{"compound": "Rb2ZnAsH", "space_group": "P21/m", "method": "r2SCAN+rVV10", "volume [Å³/atom]": 28}
{"compound": "VRuIr6", "space_group": "P4/mmm", "method": "DFT-r2SCAN", "volume [Å³/atom]": 14}
{"compound": "Na2ZrSnSe4", "space_group": "P2/m", "method": "r2SCAN+rVV10", "volume [Å³/atom]": 24}
{"compound": "BaScSe2", "space_group": "R-3m", "method": "r2SCAN+rVV10", "volume [Å³/atom]": 26}